Crystal  Space group  System  experimental value  Functional  Remark  Enthalpy of formation [eV atom⁻¹]
UPt4Sn  F-43m, #216  -  -  DFT-PBEsol  -  -0.49
Ti3Te2Se  R32, #155  -  -  DFT-r2SCAN  -  -0.86
HgCdSTe  R3m  -  -  DFT-PBEsol  -  -0.28
Co2CuPtNi2Si6  Pc, #7  2:2 superlattice  -  DFT-r2SCAN  -  -0.26
La2AuZnSi2  P-6m2  -  -  r2SCAN+D3(BJ)  doubtful: it includes the strain energy of another functional's geometry  -0.83
MoCoRhAl3  P4/mmm  1 + 1 superlattice  -  DFT (LDA)  doubtful: it includes the strain energy of another functional's geometry  -0.57
HfZrAl  Amm2, #38  1:1 superlattice  -  r2SCAN-L  doubtful: it includes the strain energy of another functional's geometry  -0.27
PbMgSnSe3  P3m1, #156  -  -  rMS-RPBEl  doubtful: it includes the strain energy of another functional's geometry  -0.63
RbF (rubidium fluoride)  Cmcm, #63  -  RbF (Fm-3m): formation enthalpy = -553.1 kJ/mol, or -2.866 eV/atom (298 K)  rev-vdW-DF2  -  -2.73
Y2Ir2Zn  Immm, #71  -  -  DFT (LDA)  doubtful: it includes the strain energy of another functional's geometry  -0.77
YIrAs  I41md, #109  -  -  PET-MAD-S 1.6 (machine-learned potential)  -  -1.09
HfZrCu2SnSiP2  Pmm2  1 + 1 superlattice  -  MS1  doubtful: it includes the strain energy of another functional's geometry  -0.53
ZrTiIr6  Fm-3m, #225  1:1 superlattice  -  DFT-PBEsol  -  -0.72
Zr2PtCo3Si4  P-4m2  -  -  DFT-HSE06  -  -0.76
Hf4Zr3Ti3Rh2  R-3m, #166  1:1 superlattice  -  DFT-r2SCAN  -  -0.27
V4Cr  R-3m, #166  -  -  OFR2  doubtful: it includes the strain energy of another functional's geometry  -0.03
Zr2CuP2  P63/mmc, #194  -  -  DFT-PBEsol  -  -1.14
AuInGeSe2S2  C2  1 + 1 superlattice  -  MS0  doubtful: it includes the strain energy of another functional's geometry  -0.28
Y2Ag2SiGe  P-6m2, #187  1:1 superlattice  -  DFT-r2SCAN  -  -0.63
InVO4  Cmcm  -  -  DFT-PBEsol  -  -2.12
ZrNb2N  P4/nmm  -  -  LAK  -  -0.88
IrRhGe2  Pmc21, #26  1:1 superlattice  -  r2SCAN+SOC  doubtful: it includes the strain energy of another functional's geometry  -0.43
VRu2Zn  Fm-3m  -  -  DFT-PBEsol  -  -0.19
Zr2PtCo3Si2Ge2  Pmm2  1 + 1 superlattice  -  DFT-r2SCAN  -  -0.64